| Compound | Space group | Case | Method | Single-axis r.m.s. atomic displacement √⟨u²⟩ of Zn at T = 298 K (r2SCAN meta-GGA) [Å] |
|---|---|---|---|---|
| Ca₂Pd₂Zn | Immm, No. 71 | element: Zn | r²SCAN, harmonic | 0.108 |